DFT results

Formula; System; Theory; Remark; Result
NO adsorbed on a (111) iridium surface already carrying 1.9 ethylcyclopentadienyl ligands per square nanometer; supercell area of 1.61 nm²; r2SCAN+rVV10//rev-vdW-DF2; "the same calculation in rev-vdW-DF2 missed its lab check on clean surfaces; the layer rearranges into a lower form than its reference"; binding energy to the surface (negative if bound) -2.35 eV
anatase (TiO₂); N-N pair (N_O–N_O), charge -1, spin 1/2, about C1 symmetry, nucleus: O with 3 Ti at 1.93 to 1.99 Å, 2.76 Å from the atom with the most spin; HSE06; this charge is never the stable one; "isotropic part of the ¹⁷O hyperfine tensor -9.05 MHz; A_dip(¹⁷O) (A∥ = A_iso + 2A_dip) -5.12 MHz; ¹⁷O NQCC -1.07 MHz; nuclear quadrupole coupling asymmetry η 0.61; atomic spin population (Voronoi partitioning) 0.031 electrons; atomic s spin population ρs (PAW sphere) 0.001 electrons"
bare GaAs(110) surface; "surface Ga atom (bonded to 3 As, and to F of the adsorbate; 0.2 Å below the adsorbate-free surface's top heavy atom) beside reacted F2 (split into F (on As) and F (on Ga)), θ = 0.74 nm⁻²"; r2SCAN+rVV10; other products may be lower; "distance from Ga to its nearest bonded As neighbour 2.42 Å; longest Ga-As bond distance 2.56 Å; length of the Ga-F bond to the adsorbed species 1.77 Å"
elementary step Al(C₂H₅)₃* → Al(C₂H₅)₂* + C₂H₅* on IrAl(110) (Al/Ir termination) precovered with 9.8 F per nm²; supercell area of 1.02 nm²; rev-vdW-DF2; "the layer has a lower arrangement that the search missed; the saddle has no imaginary mode on a rigid slab; the surface itself rearranges; the search may have missed a lower arrangement of the layer; may include a further rebuilding of the surface"; "transition-state Al–C bond length for the bond being broken 2.43 Å; net Bader charge of the adsorbate at the transition state 1.17 e; zero-point energy contribution to the forward activation barrier -0.01 eV"